crystal & symmetry & system & method & remark & result \\
\hline
Mg2Sc2Sn2O9 & Pbcn, no. 60 & - & HSE06 & - & volume 11.5 Å³ per atom \\
LuAg3Sb2S6 & R3, no. 146 & - & r2SCAN+rVV10 & - & density 5.03 g/cm³; cohesive energy 3.79 eV/atom \\
MnReO5 & P-1 & - & r2SCAN & - & largest atomic moment 3.12 μB; magnetisation 0.00 T; lead of parallel spins over the best other order -29 meV per magnetic atom \\
Ir3Cu3Ga8 & Pm-3m, no. 221 & - & r2SCAN & - & density 10.45 g/cm³; energy above competing phases 202 meV/atom; cohesive energy 4.14 eV/atom; states at Fermi level 0.44 per eV per atom \\
ZnAl3GeN5 & P21, no. 4 & - & HSE06 & - & energy of formation -1.00 eV per atom \\
Ti3O3N2 & Cmcm, no. 63 & - & HSE06 & - & calculated band gap 2.78 eV \\
TbSiSe3 & R-3, no. 148 & - & r2SCAN & - & shear modulus 13 GPa; Young's modulus 31 GPa \\
(100)-oriented AcScS3 surface & Pnma, no. 62 & slab: large & the study of adsorption in HSE06+D4 (starting from r2SCAN+rVV10's structures) & - & adsorption energy of CO by HSE06+D4 -0.67 eV \\
(10-1)-oriented Sr2Cu2MgTiS6 surface & P21/c, no. 14 & against: TiO2 & r2SCAN+rVV10 & - & semilocal ionisation energy 4.12 eV; semilocal electron affinity 3.73 eV \\
ScNiAl & Cmcm, no. 63 & - & r2SCAN & - & spin polarisation of the current, negative for the minority spin 0.00 %; lowest plasma frequency of any direction 2.51 eV; highest plasma frequency of any direction 4.39 eV; resistivity times mean free path 13.5 10⁻¹⁶ Ω m²; resistivity times mean free path, along the best axis 10.0 10⁻¹⁶ Ω m²; resistivity times mean free path, along the worst axis 26.9 10⁻¹⁶ Ω m² \\
Al3BN4 & Pmn21, no. 31 & - & r2SCAN & - & net moment 0.00 μB per atom \\
Ba16Ag15SiSb15Te & Amm2, no. 38 & - & HSEsol & - & volume 30.9 Å³ per atom \\
Ho6MnBi2 & P-62m, no. 189 & - & r2SCAN & - & bulk modulus 58 GPa \\
Be3BPON4 & P21, no. 4 & - & r2SCAN+rVV10 & - & shear modulus 216 GPa; Young's modulus 507 GPa \\
CuHg2Cd8MoTe8Se4 & Cm & - & HSE06 & - & calculated band gap 0.78 eV \\
Li10Lu10O19 & C2, no. 5 & - & DD-r2SCANH with spin-orbit coupling & - & calculated band gap 3.66 eV \\
CsLiSnS3 & P-1, no. 2 & - & r2SCAN+rVV10 & - & volume 30.5 Å³ per atom \\
Mg3Pt6HgGa2 & P4/mmm, no. 123 & - & r2SCAN & - & bulk modulus 165 GPa \\
β-SnS & Cmcm, no. 63 & - & the study of doping limits (r2SCAN+rVV10, against HSE06's band edges) & - & n-type doping limit below the conduction-band bottom -0.01 eV; p-type doping limit above the valence-band top -0.60 eV \\
(101)-oriented Pt3Rh6Se16 surface & P2/m, no. 10 & - & r2SCAN+rVV10 & - & surface energy 0.55 J/m² \\
Sc3GeN3 & P21/m, no. 11 & - & r2SCAN & - & energy of formation -1.62 eV per atom \\
NbZn2Ga & P4/mmm & (111) surface & RPBE & - & adsorption energy of CO by RPBE -1.85 eV \\
Li2Ni2(SO4)3 & C2/c, no. 15 & - & r2SCAN+U & - & net moment 0.00 μB per atom \\
Co4Pt3 & Cmmm, no. 65 & - & r2SCAN & - & net moment 1.29 μB per atom \\
(0001)-oriented Ta3TcS6 surface & P6322, no. 182 & - & r2SCAN & - & work function 3.83 eV \\
RbDySe2 & R-3m, no. 166 & - & the study of doping limits (r2SCAN+rVV10, against HSE06's band edges) & - & p-type doping limit above the valence-band top -0.45 eV; n-type doping limit below the conduction-band bottom -0.95 eV; higher doping limit -0.45 eV \\
Ti2TaCN2 & I4/mmm, no. 139 & - & r2SCAN & - & volume 10.1 Å³ per atom \\
Co4Ni15Zn & P4/mmm & - & r2SCAN & - & energy of formation -0.02 eV per atom \\
Rb2PdPtS3 & Fmmm, no. 69 & - & r2SCAN+rVV10 & - & volume 25.6 Å³ per atom \\
HgZn3Te4 & Pmn21, no. 31 & - & HSE06 & - & calculated band gap 1.65 eV \\
TiGeO4 & Cmmm, no. 65 & - & HSE06 & - & calculated band gap 2.90 eV \\
BaMgO2 & P3121, no. 152 & - & derived from a search for surface states (r2SCAN) & may differ on a face or cut of like energy & share of the crystal's semilocal gap that the face keeps 65 % \\